Simulation summary

Zn3Se2Te in No. 44 was studied in PBEsol, where its v_t (polycrystal) equals 2.213 km s⁻¹ and its Debye temperature from elastic constants equals 254.7 K. InGa3Al4As8 in R3m was studied in PBEsol, where its v_t (polycrystal) equals 2.899 km s⁻¹ and its Debye temperature from elastic constants equals 335.5 K. ordered Ba0.25Ca0.75Si2 in No. 155 was studied in MACE-MPA-0 (machine-learned potential), where its v_t (polycrystal) equals 2.546 km s⁻¹ and its Debye temperature from elastic constants equals 302.2 K. ZrTi3N4O2 in Amm2 was studied in MACE-MPA-0 (machine-learned potential), where its v_t (polycrystal) equals 3.143 km s⁻¹ and its Debye temperature from elastic constants equals 425.5 K. Within PBEsol, AgCuCdSnSe3S in P1 is found to have a v_t (polycrystal) of 1.781 km s⁻¹ and a Debye temperature from elastic constants of 205.3 K. ZrV2N3 in No. 123 was studied in PBEsol, where its v_t (polycrystal) equals 4.755 km s⁻¹ and its Debye temperature from elastic constants equals 736.4 K. Within PBEsol, Cs6Br5Cl in P-62m is found to have a v_t (polycrystal) of 1.190 km s⁻¹ and a Debye temperature from elastic constants of 111.1 K. Within PBEsol, BaSr2S3 in No. 71 is found to have a v_t (polycrystal) of 2.776 km s⁻¹ and a Debye temperature from elastic constants of 300.9 K. Within r2SCAN, ordered Ge0.4Sn0.6 in No. 74 is found to have a v_t (polycrystal) of 2.348 km s⁻¹ and a Debye temperature from elastic constants of 249.5 K. Ag2InGaSeTe3 in P1 was studied in PBEsol, where its v_t (polycrystal) equals 1.639 km s⁻¹ and its Debye temperature from elastic constants equals 176.8 K. Sn2Ta3SbO12 in No. 1 was studied in MACE-MPA-0 (machine-learned potential), where its v_t (polycrystal) equals 2.785 km s⁻¹ and its Debye temperature from elastic constants equals 386.7 K. La2MgScNi4Ga4 in No. 12 was studied in PET-OMat-S (machine-learned potential), where its v_t (polycrystal) equals 2.095 km s⁻¹ and its Debye temperature from elastic constants equals 265.1 K. Sr2BaPbS4 in No. 10 was studied in PBEsol, where its v_t (polycrystal) equals 2.484 km s⁻¹ and its Debye temperature from elastic constants equals 271.8 K. Within MACE-MPA-0 (machine-learned potential), CsK3Pb4O6 in No. 146 is found to have a v_t (polycrystal) of 1.375 km s⁻¹ and a Debye temperature from elastic constants of 155.5 K. Ga3BP3Sb in No. 38 was studied in PBEsol, where its v_t (polycrystal) equals 2.914 km s⁻¹ and its Debye temperature from elastic constants equals 358.5 K. Within PET-OMat-S (machine-learned potential), Ta2VRu3Co3Pt3 in No. 2 is found to have a v_t (polycrystal) of 3.166 km s⁻¹ and a Debye temperature from elastic constants of 434.9 K. Within r2SCAN, In3Al2GaN6 in No. 12 is found to have a v_t (polycrystal) of 4.242 km s⁻¹ and a Debye temperature from elastic constants of 638.1 K. AgRhSnS4 in No. 74 was studied in PBEsol, where its v_t (polycrystal) equals 2.487 km s⁻¹ and its Debye temperature from elastic constants equals 307.2 K. K4Cu4Se3S in No. 44 was studied in PBEsol, where its v_t (polycrystal) equals 2.505 km s⁻¹ and its Debye temperature from elastic constants equals 291.2 K. Sr2PbGeO4 in No. 25 was studied in MACE-MPA-0 (machine-learned potential) (remark: doubtful: it relaxed to a cell whose proportions differ from the given one's by over 8%), where its v_t (polycrystal) equals 1.547 km s⁻¹ and its Debye temperature from elastic constants equals 182.4 K. Be4SO3 in Amm2 was studied in MACE-MPA-0 (machine-learned potential), where its v_t (polycrystal) equals 5.734 km s⁻¹ and its Debye temperature from elastic constants equals 915.9 K. MoFe4 in No. 87 was studied in PBEsol, where its v_t (polycrystal) equals 3.300 km s⁻¹ and its Debye temperature from elastic constants equals 482.8 K. Within PBEsol, SnSi5 in Imm2 is found to have a v_t (polycrystal) of 3.997 km s⁻¹ and a Debye temperature from elastic constants of 470.3 K. MgHg2ZnTeS3 in No. 8 was studied in PBEsol, where its v_t (polycrystal) equals 1.730 km s⁻¹ and its Debye temperature from elastic constants equals 198.1 K.